Ta4AuC2P [P-6m2] by PET-OMat-S (machine-learned potential) => average volume per atom 14 Å3/atom